Computed values

* V_O with 2 N substituting for 2 adjacent O, near the amorphous Al2O3/amorphous InGaZnO4 interface, 0.7 Å into the amorphous InGaZnO4 from interface 2: HSE (remark: one site in one model) net spin moment (charge state +3) 1 μB, largest Hirshfeld spin of one atom, on N (charge state +3) 0.43 μB
* intralayer Ni interstitial in free-standing monolayer 2H-MoSe2: HSE most stable charge with Fermi level in mid gap 0.00 e, highest stable charge 0.00 e, lowest stable charge -1 e
* decomposition of surface-bound SiH2F to surface-bound SiH2 and fluorine adatom on Rh(211): harmonic transition-state theory on RPBE//rev-vdW-DF2 (remark: a bond is so stretched that an adsorbate may be little more than its pieces; only an estimate, as no saddle converged) log10 of the forward rate constant in s⁻¹ (200 °C) -0.4, log10 of the forward rate constant in s⁻¹ (300 °C) 1.8, log10 of the forward rate constant in s⁻¹ (400 °C) 3.4
* M-phase (P21/c) HfO2 (011) film with 8 layers of metal ions and vacuum on both sides, with 1 H2O taken up on each face per 37 Å² cell: PBEsol on r2SCAN+rVV10 geometries (remark: not checked against measurements; sensitive to the arrangement of H) magnitude of the difference between its faces' vacuum levels 0.00 eV
* gas-phase reaction AsCl2(OtBu) → AsCl2 + OtBu: a collision-limit estimate on r2SCAN-D4//PBE0-D3(BJ) (remark: not checked against measurements) log10 of an upper bound on the high-pressure rate constant in s⁻¹ (200 °C) -11.8, log10 of an upper bound on the high-pressure rate constant in s⁻¹ (300 °C) -6.3, log10 of an upper bound on the high-pressure rate constant in s⁻¹ (400 °C) -2.5
* a-Al2O3 with a surface OH coverage of 7.2 per nm², reaction O-H* + GaMe3 → O-GaMe2* + CH4 (GaMe3 = trimethylgallium) at a full inhibitor layer of (dimethylamino)trimethylsilane (bound by SiMe3(NMe2) + H* → SiC3H9* + C2H7N; 2.7 per nm²), 1.11 nm² cell: HSE06-D3(BJ)//r2SCAN+rVV10 (remark: not checked against measurements; one patch of a glass that a learned potential made; the slab has a lower form) transition-state energy (relative to the separated reactants) 0.39 eV, activation barrier (from the adsorbed state) 1.06 eV, shift of the transition-state energy by the inhibitor (inhibited less uninhibited surface, each at its best site) 1.18 eV, reaction energy (from the separated reactants to the adsorbed products) -1.46 eV, reaction energy (from the separated reactants to the separated products) -1.30 eV
* NaCl-type MgO–CaO superlattice with (001) orientation, 2 and 2 cation planes in turn, stress-free, space group P4/nmm, pseudocubic axes a ≤ b, single domain at 0 K and fixed strain: r2SCAN+rVV10 with PBEsol's Born charges and ε∞ (remark: not checked against measurements; r2SCAN+rVV10 misses the rise in permittivity seen in real (Be,Mg)O films) mean static permittivity 34.4, static permittivity normal to the layers 10.8, static permittivity along a 46.2, static permittivity along b 46.2, static permittivity along c 10.8
* the gas-phase reaction Sb(NEtMe)3 + H2O → Sb(NEtMe)2(OH) + HNEtMe: ωB97M(2)//PBE0-D3(BJ) (remark: not checked against measurements) reaction enthalpy at 298 K -27.2 kJ/mol
* interstitial H near the interface of amorphous SiO2 on amorphous InGaZnO4 (model 2), 3.5 Å into the amorphous InGaZnO4 from interface 2, bonded to 1 O at charge +1, bonded to 1 Ga + 1 In at charge -1, Fermi level at the VBM of amorphous InGaZnO4, against H2 molecules: r²SCAN (remark: one site in one model; not converged with the cell's size; not checked against measurements) formation energy (charge -1) 2.79 eV
* dissociative ionization of gas-phase RuCl2Br by electron impact to give RuCl2⁺ + Br + 2e⁻: ωB97M-V//ωB97X-D3(BJ) (remark: not checked against measurements) thermochemical threshold energy at 0 K 11.52 eV
* Ir(111) slab with a p(2×2) array of O adatoms in threefold fcc positions (¼ monolayer), C atom (in C4F5; bonded to F and 2 C, and to Ir of the surface; one of 2 alike) of reacted hexafluorobutadiene (split into F (on Ir) and C4F5 (on Ir and O)), coverage 0.98 per nm²: PBEsol ΔSCF on r2SCAN+rVV10 geometries (remark: not checked against measurements; other products may be lower) core-level C 1s binding-energy shift (relative to C bonded to 2 C and F in gaseous C4F6, after adding the adsorbate-free surface's work function) -2.57 eV
* HF adsorbed on the clean RuO2(110) surface, coverage 0.85 per nm², reacted: split into F (on Ru) and H (on O), 1 F-H bond opened: vdW-DF2 (remark: the same calculation in r2SCAN+rVV10 missed its lab check) reactive adsorption energy from the gas (negative if exothermic) -1.55 eV
* Re/1H-MoS2 monolayer with one upper-face S monovacancy (one Re atom, no substrate): r2SCAN+rVV10 (remark: this method missed its lab check; a second code binds it more weakly; a lower state that displaces an atom of the sheet isn't counted) binding energy (at its deepest site, against the free atom, positive if bound) 4.71 eV
* HCl adsorbed on the clean adatom–rest-atom reconstructed Si(111)-(2×2) surface, coverage 0.65 per nm², reacted: split into Cl (on Si) and H (on Si), 1 Cl-H bond opened: HSE06-D3//r2SCAN+rVV10 (remark: the same calculation in r2SCAN+rVV10 missed its lab check; other products may be lower) reactive adsorption energy from the gas (negative if exothermic) -2.72 eV
* NH2 on Al-terminated Al3Ta(110): rev-vdW-DF2 shortest bond from adsorbate N to surface Al 1.99 Å, N-H bond length within the adsorbate 1.03 Å
* C substituted for Si at the Σ3 (112)[1-10] STGB in cubic fluorite-type CoSi2, most stable site, one solute atom per 1.04 nm²: r²SCAN shortest C-Co distance from the solute 1.88 Å, shortest C-Si distance from the solute 2.30 Å, Bader charge of the C solute -0.95 e, Voronoi volume of the C solute 10.0 Å³
* gaseous CuCl(SMe2): PBE0-D3(BJ) Cu-Cl distance (centre to ligand) 2.069 Å, Cu-S distance (centre to ligand) 2.140 Å, intrinsic atomic orbital charge on the central Cu 0.49 e, Bader charge on the central Cu 0.47 e
* surface reaction SiCl4_ad → SiCl3_ad + Cl_ad on Si-terminated MoSi2(112) (tetragonal phase) in the presence of 7.3 coadsorbed N per nm², 1.24 nm² cell: harmonic transition-state theory on r2SCAN+rVV10//rev-vdW-DF2 (remark: the same calculation in rev-vdW-DF2 missed its lab check on clean surfaces' barriers; the layer has a lower arrangement that the search missed; the surface itself rearranges; may include a further rebuilding of the surface) log10 of the reaction probability per collision from the gas (300 °C, if the layer doesn't block it) -7.2
* dissociation of gaseous SCl into S and Cl atoms: CCSD(T)//ωB97X-D3(BJ) (remark: not checked against measurements) bond dissociation energy at 0 K 2.80 eV
* orthorhombic Zr2CuGe4 (zirconium copper germanide) (No. 63), r2SCAN structure, axes c < a < b: r2SCAN + Boltzmann transport with a constant mean free path (remark: this method missed its lab check; so anisotropic that a polycrystal's value can lie far from the mean) ordinary weak-field Hall coefficient at 295 K (negative if electron-like) (field along a) 12.1 ×10⁻¹⁰ m³/C, ordinary weak-field Hall coefficient at 295 K (negative if electron-like) (field along b) 2.66 ×10⁻¹⁰ m³/C, ordinary weak-field Hall coefficient at 295 K (negative if electron-like) (field along c) 12.6 ×10⁻¹⁰ m³/C, ordinary weak-field Hall coefficient at 295 K (negative if electron-like) (averaged over directions) 9.11 ×10⁻¹⁰ m³/C
* gaseous GeH2(iBu), name: dihydrido(isobutyl)germanium: binary-encounter-Bethe (BEB) theory on Hartree-Fock orbitals with an ωB97M-V threshold (remark: not checked against measurements) total electron-impact ionization cross section at 50 eV 14.4 Å², total electron-impact ionization cross section at 70 eV 15.0 Å², total electron-impact ionization cross section at 100 eV 14.3 Å², total electron-impact ionization cross section at 200 eV 11.1 Å², total electron-impact ionization cross section at 500 eV 6.34 Å², total electron-impact ionization cross section at 1000 eV 3.80 Å²
* Ti(CH3C(CH2)CH3)(CH3)Cl2 adsorbed on Al-terminated Al3Ti(110): r2SCAN+rVV10//rev-vdW-DF2 (remark: the same calculation in rev-vdW-DF2 missed its lab check) formation energy (against Ti(s), CH4(g), HCl(g) and H2(g)) -0.65 eV
* monoclinic Hf0.5Zr0.5O2 of space group P21/c doped with La at a 6.25% cation-site fraction and F at a 3.12% anion-site fraction, stress-free, one quasi-random Hf15Zr15La2O62F2 cell: r²SCAN (remark: not checked against measurements) mean optical permittivity 4.61
* orthorhombic BaPd4B (barium palladium boride) (No. 62), r2SCAN structure, axes b < a < c: PBEsol + Boltzmann transport with a constant mean free path (remark: not checked against measurements) transverse orbital magnetoresistance Δρ/ρ (averaged over three axes, with field times mean free path at 100 T nm) 4.3 %, transverse orbital magnetoresistance Δρ/ρ (averaged over three axes, with field times mean free path at 1000 T nm) 100 %, longitudinal orbital magnetoresistance Δρ/ρ (averaged over three axes, with field times mean free path at 100 T nm) 2.4 %, longitudinal orbital magnetoresistance Δρ/ρ (averaged over three axes, with field times mean free path at 1000 T nm) 37 %